## ZnCu2GeTe3S in Cm
r2SCAN+rVV10 results
reflectivity at 450 nm: 33 %
reflectivity at 550 nm: 30 %
reflectivity at 633 nm: 29 %
reflectivity at 650 nm: 29 %

## α-Cu2As2O7
r²SCAN results
11 component of the elastic stiffness tensor in Voigt notation: 66.9 GPa
12 component of the elastic stiffness tensor in Voigt notation: 40.1 GPa
13 component of the elastic stiffness tensor in Voigt notation: 52.5 GPa
22 component of the elastic stiffness tensor in Voigt notation: 210 GPa
23 component of the elastic stiffness tensor in Voigt notation: 101 GPa
33 component of the elastic stiffness tensor in Voigt notation: 177 GPa

## PdCrIrO6 in P-31c
r²SCAN results
O 2p electron count per atom (filled states): 4.8
DOS-weighted average of E − E_F over occupied O 2p states: -4.54 eV

## Mg3Ga2 in P4/mbm
r²SCAN results
imaginary part of the dielectric constant due to interband transitions at 3 eV: 11
imaginary part of the dielectric constant due to interband transitions at 5 eV: 2.4